Calculations on ordered Sc0.75Ga0.25N in R-3m with GGA-PBE yield a volume per atom of 11 Å^3/atom. With PET-OMat-S+D3(BJ) (machine-learned potential), we obtain for GaInPAs in P3m1 a lowest optical phonon frequency at Γ (imaginary shown as negative) of 46.90 cm⁻¹. With GGA-PBEsol, we obtain for TiCo2PbO6 in R3 a computed VBM–CBM gap of 0.0 eV. With r²SCAN, we obtain for Ta3HfSi4 in Pm a D(E) averaged from about 0.2 eV below to about 0.2 eV above E_F of 0.454 states/eV per atom.